Computed values

Mg3SnAs2SeS [Pmm2, No. 25], temperature: 300
functional: Boltzmann equation in PET-MAD, on a structure that the potential relaxed and DFT didn't
coherence (tunnelling) conductivity normalised to total κL at 300 K (BTE, MLIP force constants): 0.54 %
4ph share of the total scattering rate of heat-carrying phonons at 300 K (phonon BTE with an ML potential): 8.5 %
MFP below which phonons contribute 50% of κ_lat at 300 K (ML potential, BTE): 97.0 nm
κL along a at 300 K (MLIP, BTE): 17.80 W/mK
b-axis lattice thermal conductivity at 300 K (machine-learned interatomic potential, phonon BTE): 16.41 W/mK
lattice contribution to the c-axis thermal conductivity at 300 K from Boltzmann transport theory with a machine learning potential (MLP): 7.77 W/mK

OsBeGe [P3_112, No. 151]
functional: r²SCAN with the gap of HSE06, with independent particles
maximum refractive index over all polarization directions at a wavelength of 1550 nm: 4.47

CaMn2Si2 [I4/mmm]
functional: r2SCAN meta-GGA
site magnetic moment (max.): 3.48 Bohr magnetons
spontaneous magnetization: 0.00 T
magnitude of the spin polarization at the Fermi level: 0.00 %
FM stabilisation energy against the most favourable competing order: -195 meV per magnetic atom

LiSb2S4 [Fd-3m, No. 227]
functional: r²SCAN+rVV10
average volume per atom: 23.2 Å³ per atom

TcAlSi [P4/nmm, No. 129], temperature: 300, grain: 20
functional: r2SCAN meta-GGA
κL along the highest-κ direction at 300 K (r2SCAN, BTE): 30.72 W/mK
lattice contribution to the thermal conductivity at 300 K (directional average, single isotope per element, r2SCAN + BTE): 27.77 W/mK
4-phonon to total scattering rate ratio for heat-carrying modes (phonon BTE, r2SCAN, 300 K): 4.0 %
phonon mean free path at which the normalized cumulative κL reaches 0.5 (BTE with r2SCAN, T = 300 K): 37.0 nm
κph,a (300 K, r2SCAN BTE): 30.72 W/mK
phonon thermal conductivity along b at 300 K from r²SCAN Boltzmann transport calculations: 30.72 W/mK

CaMg3Cu20CdZn15(0001) slab [R3m, No. 160]
functional: r2SCAN meta-GGA
surface energy σ: 1.13 J/m²

Ba7Cd2Zn4Hf4O21 [I-4m2]
functional: r2SCAN meta-GGA
average volume per atom: 15.5 Å³ per atom

CuBe30AlSe32 [P-42m], temperature: 300
functional: Boltzmann equation in PET-MAD, on a structure that the potential relaxed and DFT didn't
average lattice thermal conductivity at 300 K from the Boltzmann transport equation with a machine-learned potential: 34.56 W/mK
κL,avg (300 K, isotopically pure, BTE, MLIP): 51.41 W/mK
MLIP-BTE average phonon linewidth normalized by frequency at 300 K: 0.25 %
coherence (tunnelling) conductivity normalised to total κL at 300 K (BTE, MLIP force constants): 3.39 %
4ph share of the total scattering rate of heat-carrying phonons at 300 K (phonon BTE with an ML potential): 8.5 %
MFP below which phonons contribute 50% of κ_lat at 300 K (ML potential, BTE): 103.6 nm

Al2H3F3 [R32, No. 155]
functional: r2SCAN meta-GGA
enthalpy of formation: -1.93 eV/atom

KTl3Te2SeS [P21]
functional: optB86b-vdW
magnetic moment per atom: 0.00 μB/atom

ScGaO3 [P6_3cm, No. 185], temperature: 300
functional: r2SCAN meta-GGA
κL along the highest-κ direction at 300 K (r2SCAN, BTE): 13.25 W/mK
lattice contribution to the thermal conductivity at 300 K (directional average, single isotope per element, r2SCAN + BTE): 13.20 W/mK
4-phonon to total scattering rate ratio for heat-carrying modes (phonon BTE, r2SCAN, 300 K): 3.8 %
phonon mean free path at which the normalized cumulative κL reaches 0.5 (BTE with r2SCAN, T = 300 K): 58.0 nm
κph,a (300 K, r2SCAN BTE): 12.79 W/mK
phonon thermal conductivity along b at 300 K from r²SCAN Boltzmann transport calculations: 12.79 W/mK

LaIn3S6 [P2_1/m, No. 11]
functional: r2SCAN meta-GGA
κph,a (300 K, r2SCAN BTE): 1.15 W/mK
phonon thermal conductivity along b at 300 K from r²SCAN Boltzmann transport calculations: 1.79 W/mK
lattice thermal conductivity κL in the c direction at 300 K from the phonon BTE with the r2SCAN functional: 0.83 W/mK
phonon mean free path at which the normalized cumulative κL reaches 0.5 (BTE with r2SCAN, T = 300 K): 16.8 nm
lattice contribution to the thermal conductivity at 300 K (directional average, single isotope per element, r2SCAN + BTE): 1.29 W/mK
4-phonon to total scattering rate ratio for heat-carrying modes (phonon BTE, r2SCAN, 300 K): 9.0 %